Simulation summary

| crystal | symmetry | system | method | remark | result |
|---|---|---|---|---|---|
| gallium antimonide (GaSb) | F-43m, no. 216 | Zn interstitial at the Ga-core 90° Shockley partial dislocation, Burgers vector 1/6⟨112⟩, line along ⟨110⟩, glide plane (111), core structure: glide set, with the double-period reconstruction, one defect per 17.3 Å of line | HSE06 on r²SCAN geometries | the same calculation in r2SCAN missed its lab check in Si; an electronic state is unsure | segregation energy to the dislocation with E_F at VBM + 0.1 eV, sign chosen so that positive means attraction 1.25 eV; segregation energy to the dislocation with E_F at VBM + 0.68 eV, sign chosen so that positive means attraction 0.79 eV |
| gallium arsenide (GaAs) | F-43m, no. 216 | Ni interstitial at the Ga-core 90° Shockley partial dislocation, Burgers vector 1/6⟨112⟩, line along ⟨110⟩, glide plane (111), core structure: glide set, with the double-period reconstruction, one defect per 16.0 Å of line | dielectric-dependent r²SCAN hybrid on r²SCAN geometries | the same calculation in r2SCAN missed its lab check in Si; includes the potential of a charged line, which depends on the cell | segregation energy from the bulk (charge state 0) to the dislocation core (charge state +1), Fermi level at mid-gap, sign chosen so that positive means attraction 1.00 eV |
| silicon carbide (SiC) | F-43m, no. 216 | Si-site Sn impurity at the Lomer edge dislocation with C core, Burgers vector 1/2⟨110⟩, line along ⟨110⟩, glide plane (001), core structure: 5/7 ring, one defect per 12.3 Å of line | dielectric-dependent r²SCAN hybrid on r²SCAN geometries | the same calculation in r2SCAN missed its lab check in Si; the crystal between the cell's cores is strongly sheared | binding energy to the dislocation in charge state 0 (positive = attractive) 2.00 eV |
| niobium (Nb) | Im-3m, no. 229 | Bi solute substituting for Nb at the edge dislocation with Burgers vector 1/2⟨111⟩, Burgers vector 1/2⟨111⟩, line along ⟨112⟩, glide plane (110), one defect per 8.0 Å of line | DFT-PBEsol | the same calculation in r2SCAN missed its lab check in other metals | segregation energy to the dislocation, sign chosen so that positive means attraction 0.34 eV |
| InP | F-43m | C on In's site at the In core of the 30° Shockley partial, Burgers vector 1/6⟨112⟩, line along ⟨110⟩, glide plane (111), core structure: glide set, with its core atoms paired along the line, one defect per 16.7 Å of line | dielectric-dependent r²SCAN hybrid on r²SCAN geometries | the same calculation in r2SCAN missed its lab check in Si; includes the potential of a charged line, which depends on the cell | binding energy to the dislocation in charge state +1 (positive = attractive) 1.73 eV |
| aluminum arsenide (AlAs) | F-43m, no. 216 | Zn interstitial at the As-core 90° Shockley partial dislocation, Burgers vector 1/6⟨112⟩, line along ⟨110⟩, glide plane (111), core structure: glide set, with the double-period reconstruction, one defect per 16.1 Å of line | DFT-r2SCAN | this method missed its lab check in Si; the core shifts or is rebuilt, so it depends on the defects' spacing | binding energy to the dislocation in charge state 0 (positive = attractive) 1.98 eV |
| silicon (Si) | Fd-3m, no. 227 | Pb_Si at the 90° Shockley partial, Burgers vector 1/6⟨112⟩, line along ⟨110⟩, glide plane (111), core structure: glide set, with the single-period reconstruction, one defect per 15.4 Å of line | DFT-r2SCAN | this method missed its lab check | binding energy to the dislocation in charge state 0 (positive = attractive) 0.60 eV |
| rhodium (Rh) | Fm-3m, no. 225 | Hf solute substituting for Rh at the edge dislocation with Burgers vector 1/2⟨110⟩, Burgers vector 1/2⟨110⟩, line along ⟨112⟩, glide plane (111), one defect per 9.3 Å of line | RPBE on PBEsol geometries | the same calculation in r2SCAN missed its lab check in other metals | segregation energy to the dislocation, sign chosen so that positive means attraction 0.58 eV |
| boron nitride (BN) | F-43m, no. 216 | Ti_B at the perfect screw dislocation, Burgers vector 1/2⟨110⟩, line along ⟨110⟩, lowest core structure found, one defect per 10.2 Å of line | dielectric-dependent r²SCAN hybrid on r²SCAN geometries | the same calculation in r2SCAN missed its lab check in Si | binding energy to the dislocation in charge state +1 (positive = attractive) 2.36 eV |
| gallium nitride (GaN) | P6_3mc, no. 186 | Cd replacing Ga at an edge-type threading dislocation with an a-type Burgers vector, Burgers vector 1/3⟨11-20⟩, line along [0001], glide plane (1-100), core structure: 5/7 ring, one defect per 10.4 Å of line | HSE06 on r²SCAN geometries | the same calculation in r2SCAN missed its lab check in Si | E_b to the dislocation, attraction positive, E_F − E_VBM = 51% of E_g, q = 0 at the core and -1 in the bulk 1.57 eV; binding energy to the dislocation in charge state 0 (positive = attractive) 2.80 eV; binding energy to the dislocation in charge state -1 (positive = attractive) 1.40 eV |
| aluminum nitride (AlN) | P6_3mc, no. 186 | O replacing N at an edge-type threading dislocation with an a-type Burgers vector, Burgers vector 1/3⟨11-20⟩, line along [0001], glide plane (1-100), core structure: 4 ring, one defect per 10.0 Å of line | DFT-r2SCAN | this method missed its lab check in Si; the clean core has a lower form, which was corrected for | binding energy to the dislocation in charge state +1 (positive = attractive) 1.35 eV; binding energy to the dislocation in charge state 0 (positive = attractive) 3.51 eV; binding energy to the dislocation in charge state -1 (positive = attractive) 4.36 eV |
| tantalum (Ta) | Im-3m, no. 229 | mixed 1/2⟨111⟩ dislocation (character angle 71°) with an He interstitial, Burgers vector 1/2⟨111⟩, line along ⟨111⟩, glide plane (110), one defect per 8.5 Å of line | RPBE on PBEsol geometries | the same calculation in r2SCAN missed its lab check | segregation energy to the dislocation, sign chosen so that positive means attraction 0.72 eV |
| zinc oxide (ZnO) | P6_3mc, no. 186 | Hg_Zn at a c-type screw threading dislocation, Burgers vector [0001], line along [0001], lowest core structure found, one defect per 10.4 Å of line | DFT-r2SCAN | this method missed its lab check in Si | binding energy to the dislocation in charge state 0 (positive = attractive) 1.27 eV |
| Ag | Fm-3m | interstitial H at the 1/2⟨110⟩ edge dislocation, Burgers vector 1/2⟨110⟩, line along ⟨112⟩, glide plane (111), one defect per 9.9 Å of line | RPBE on PBEsol geometries | the same calculation in r2SCAN missed its lab check | segregation energy to the dislocation, sign chosen so that positive means attraction 0.07 eV |
| GaP | F-43m | interstitial Cu at the P core of the 30° Shockley partial, Burgers vector 1/6⟨112⟩, line along ⟨110⟩, glide plane (111), core structure: glide set, with its core atoms paired along the line, one defect per 15.4 Å of line | HSE06 on r²SCAN geometries | the same calculation in r2SCAN missed its lab check in Si; includes the potential of a charged line, which depends on the cell | segregation energy from the bulk (charge state +1) to the dislocation core (charge state -1), Fermi level at mid-gap, sign chosen so that positive means attraction 1.39 eV; binding energy to the dislocation in charge state +1 (positive = attractive) 0.03 eV; binding energy to the dislocation in charge state -1 (positive = attractive) 3.29 eV |
| germanium (Ge) | Fd-3m, no. 227 | Pd_Ge at the 90° Shockley partial, Burgers vector 1/6⟨112⟩, line along ⟨110⟩, glide plane (111), core structure: glide set, with the double-period reconstruction, one defect per 16.1 Å of line | DFT-r2SCAN | this method missed its lab check in Si | segregation energy to the dislocation with E_F at VBM + 0.02 eV, sign chosen so that positive means attraction 0.93 eV; segregation energy to the dislocation with E_F at VBM + 0.24 eV, sign chosen so that positive means attraction 1.12 eV |
| boron arsenide (BAs) | F-43m, no. 216 | Au substituting for B at the As core of a 90° Shockley partial, Burgers vector 1/6⟨112⟩, line along ⟨110⟩, glide plane (111), core structure: glide set, with the double-period reconstruction, one defect per 13.5 Å of line | HSE06 on r²SCAN geometries | the same calculation in r2SCAN missed its lab check in Si; the core shifts or is rebuilt, so it depends on the defects' spacing; includes the potential of a charged line, which depends on the cell | segregation energy to the dislocation with E_F at VBM + 0.13 eV, sign chosen so that positive means attraction 2.14 eV; segregation energy to the dislocation with E_F at VBM + 0.89 eV, sign chosen so that positive means attraction 3.55 eV |
| ruthenium (Ru) | P6_3/mmc, no. 194 | V replacing Ru at the 1/3⟨11-20⟩(0001) edge dislocation, Burgers vector 1/3⟨11-20⟩, line along ⟨1-100⟩, glide plane (0001), one defect per 9.3 Å of line | RPBE on PBEsol geometries | the same calculation in r2SCAN missed its lab check in other metals | segregation energy to the dislocation, sign chosen so that positive means attraction 0.36 eV |